Simulation summary

We ran r2SCAN+U on La2CuMnO6 (space group C2/m, monoclinic) and found that its effective mass of electrons along the crystallographic c axis is 0.55 m_e and its effective electron mass in the b direction is 0.79 m_e.

We ran r2SCAN+rVV10 on Cs2CaYbAs2 (space group P-4m2, tetragonal) and found that its reflectance at a wavelength of 450 nm is 29 %, its reflectance at a wavelength of 550 nm is 24 %, its reflectance at a wavelength of 633 nm is 20 % and its reflectance at a wavelength of 650 nm is 20 %.

We ran r2SCAN on La8IrAg2 (space group C2/m) and found that its net magnetic moment μ is 0.07 μB/atom.

When VF3·2H2O (space group P21/c, monoclinic) is calculated with HSE06, the size of the largest magnetic moment inside any vanadium atomic sphere is 1.51 μB.

When La2GaSn (space group P21/m, monoclinic) is calculated with r2SCAN, the magnitude of the La spin magnetic moment with spin-orbit coupling is 0.17 μB and the net spin moment with SOC is 0.97 μB per formula unit.

When MgMn4Si8O22 (space group P-1, triclinic) is calculated with r2SCAN+U, the energy above the convex hull is 78 meV per atom and the crystal density is 3.30 g/cm3.

When Rb3Ce2ZrS6 (space group C2/m, monoclinic) is calculated with r2SCAN+rVV10, the ⟨V_Bader⟩(Rb) is 27.4 Å³, the ⟨V_Bader⟩(Ce) is 20.7 Å³, the ⟨V_Bader⟩(Zr) is 14.3 Å³ and the ⟨V_Bader⟩(S) is 32.2 Å³.

When NaOsO4 (space group I41/a, tetragonal) is calculated with r2SCAN, the electron density-of-states effective mass is 3.9 m_e, the effective conduction band density of states (300 K) is 2e+20 cm^-3, the energy difference from the first conduction band to the next with the same spin is 0.30 eV, the hole effective mass is 7.7 m_e, the m*_DOS,h is 11 m_e and the N_v at room temperature is 8.9e+20 cm^-3.